Computed values

crystal & symmetry & case & theory & result \\
\hline
cesium potassium iodide Cs2KI3 & - & thin (11-20)-oriented layer, around 10 Å thick, {110} surface in the parent cubic setting, substitutional Tl on the outermost Cs sites & GGA-PBEsol & ionization potential 5.57 eV \\
LaRuSn3 & I4mm & - & PET-OMat-S (machine-learned potential) & energy of formation -0.47 eV per atom \\
tetragonal intermetallic Zr4CoPt & #97 & (100) facet, thickness t = 9.7 Å & SOGGA & density of states within about 0.2 eV of the Fermi level 1.240 states/eV per atom \\
intermetallic BaMg2Au & - & thin (001)-oriented layer, around 13 Å in thickness, indices relative to the ordered structure's axes, outermost Mg exchanged for Cd & rev-vdW-DF2 & density of states within about 0.2 eV of the Fermi level 0.640 states/eV per atom \\
D03 Fe3Ga & - & Sc_Fe defect (next to 8 Fe), 1 out of 24 & MS1 & net spin moment of the cell 54.84 μB; largest spin moment on one atom 2.644 μB \\
trigonal barium gold zinc phosphide Ba3Au2Zn2P4 & #164 & Al_Zn defect, 1 out of 8 & HSE & substitution energy 0.11 eV \\
tetragonal As2CdMgO2Y2 & #115 & - & HSE & computed band gap 1.67 eV \\
orthorhombic intermetallic Ca2Ni & #63 & (001) facet, thickness t = 9.9 Å & r²SCAN & work function 2.67 eV \\
tetragonal intermetallic MgSc5Zn4 & #123 & (110) facet, thickness t = 9.3 Å & r²SCAN+D3(BJ)-ATM & work function 3.74 eV \\
Hf4CuGa & P4/mcc & neutral Hf vacancy, 24-atom cell & rev-vdW-DF2 & density of states within about 0.4 eV of the Fermi level 0.982 states/eV per atom \\
Hf3Fe2Cu & P4/mmm & - & SevenNet-0 (machine-learned potential) & elastic constant C44 7.94 GPa; Poisson's ratio (Hill average) 0.454; longitudinal speed of sound in a polycrystal 3.635 km/s; transverse speed of sound in a polycrystal 1.055 km/s; elastic Debye temperature 141.8 K \\
monoclinic Cd2S2SeZn & #8 & Ga_Zn defect, 1 out of 5 & r²SCAN & lattice constant a 7.169 Å; lattice constant b 12.29 Å; lattice constant c 4.115 Å; mean distance from the doped site to its 4 nearest neighbours 2.455 Å; change in volume per atom 1.391 % \\